Relaxed structures from a DFT study of the reaction AlCl2* → AlCl* + Cl* (decomposition of an adsorbed fragment; the group's Cl moves to a surface Si atom that is two bonds from its site, and its Al atom bonds to a surface Si atom that is three or more bonds from its site) at the two atoms of one dimer (Si-AlCl2 and Si-Cl) on otherwise clean Si(001)-2×1

They can include metastable forms and reference structures, such as a clean host or a free molecule. Learned potentials proposed many of the starting structures, and made any amorphous part.

A slab (AlCl3H32Si112), relaxed in r2SCAN+rVV10 with the first 64 atoms held:
148
Lattice="15.3748 0 0 0 15.3748 0 0 0 25" pbc="T T F"
H 1.922 0.789 6
H 5.766 0.789 6
H 9.609 0.789 6
H 13.453 0.789 6
H 1.922 3.055 6
H 5.766 3.055 6
H 9.609 3.055 6
H 13.453 3.055 6
H 1.922 4.633 6
H 5.766 4.633 6
H 9.609 4.633 6
H 13.453 4.633 6
H 1.922 6.899 6
H 5.766 6.899 6
H 9.609 6.899 6
H 13.453 6.899 6
H 1.922 8.476 6
H 5.766 8.476 6
H 9.609 8.476 6
H 13.453 8.476 6
H 1.922 10.742 6
H 5.766 10.742 6
H 9.609 10.742 6
H 13.453 10.742 6
H 1.922 12.32 6
H 5.766 12.32 6
H 9.609 12.32 6
H 13.453 12.32 6
H 1.922 14.586 6
H 5.766 14.586 6
H 9.609 14.586 6
H 13.453 14.586 6
Si 1.922 1.922 6.968
Si 5.766 1.922 6.968
Si 9.609 1.922 6.968
Si 13.453 1.922 6.968
Si 1.922 5.766 6.968
Si 5.766 5.766 6.968
Si 9.609 5.766 6.968
Si 13.453 5.766 6.968
Si 1.922 9.609 6.968
Si 5.766 9.609 6.968
Si 9.609 9.609 6.968
Si 13.453 9.609 6.968
Si 1.922 13.453 6.968
Si 5.766 13.453 6.968
Si 9.609 13.453 6.968
Si 13.453 13.453 6.968
Si 0 1.922 8.327
Si 3.844 1.922 8.327
Si 7.687 1.922 8.327
Si 11.531 1.922 8.327
Si 0 5.766 8.327
Si 3.844 5.766 8.327
Si 7.687 5.766 8.327
Si 11.531 5.766 8.327
Si 0 9.609 8.327
Si 3.844 9.609 8.327
Si 7.687 9.609 8.327
Si 11.531 9.609 8.327
Si 0 13.453 8.327
Si 3.844 13.453 8.327
Si 7.687 13.453 8.327
Si 11.531 13.453 8.327
Si 3.904 -0.001 9.686
Si 7.67 0 9.692
Si 15.351 0 9.689
Si 3.865 3.846 9.693
Si 7.628 3.847 9.693
Si 11.533 3.848 9.696
Si 15.31 3.842 9.679
Si 3.899 7.682 9.675
Si 7.663 7.687 9.678
Si 11.598 7.681 9.674
Si 15.363 7.685 9.683
Si 3.86 11.535 9.68
Si 7.635 11.53 9.681
Si 11.569 11.54 9.671
Si 15.323 11.534 9.678
Si 11.577 15.369 9.698
Si 1.889 3.839 10.938
Si 1.953 7.684 10.944
Si 9.638 7.676 10.916
Si 1.897 11.529 10.944
Si 9.606 11.551 10.917
Si 1.948 15.371 10.943
Si 9.57 3.864 10.98
Si 9.621 15.365 10.978
Si 5.792 0.002 11.148
Si 13.422 3.836 11.136
Si 5.779 7.673 11.127
Si 13.484 7.684 11.131
Si 5.738 11.539 11.128
Si 13.442 11.543 11.13
Si 5.744 3.851 11.16
Si 13.472 15.372 11.151
Si 9.691 9.613 12.176
Si 1.915 1.919 12.268
Si 9.599 1.928 12.294
Si 1.91 5.758 12.267
Si 9.546 5.803 12.302
Si 1.939 9.606 12.27
Si 1.916 13.45 12.273
Si 9.606 13.429 12.301
Si 13.459 5.76 12.535
Si 5.75 9.605 12.499
Si 13.494 9.613 12.519
Si 5.76 1.921 12.563
Si 13.445 1.923 12.559
Si 5.765 5.776 12.579
Si 5.75 13.449 12.556
Si 13.446 13.451 12.563
Si 7.855 9.61 13.576
Si 11.459 9.614 13.725
Si 3.728 1.813 13.807
Si 11.42 1.816 13.828
Si 0.102 2.023 13.806
Si 7.783 2.028 13.829
Si 0.098 5.647 13.807
Si 11.415 5.806 13.759
Si 3.723 5.87 13.802
Si 3.752 9.498 13.809
Si 0.123 9.719 13.799
Si 0.103 13.336 13.812
Si 7.765 13.376 13.836
Si 11.402 13.51 13.803
Si 3.727 13.559 13.81
Si 7.781 5.755 13.876
Si 2.843 3.842 14.541
Si 0.981 7.68 14.528
Si 2.863 11.523 14.549
Si 0.986 15.367 14.542
Si 8.702 0.014 14.575
Si 10.487 3.823 14.56
Si 10.844 11.524 14.941
Si 10.77 7.733 14.959
Si 8.366 7.778 15.017
Si 8.444 11.431 15.016
Si 10.92 15.35 15.241
Si 3.21 0 15.269
Si 0.618 3.836 15.27
Si 8.278 3.868 15.254
Si 3.199 7.682 15.254
Si 0.635 11.523 15.273
Al 7.512 9.634 16.385
Cl 11.592 7.69 16.867
Cl 11.63 11.505 16.865
Cl 5.618 9.771 17.295
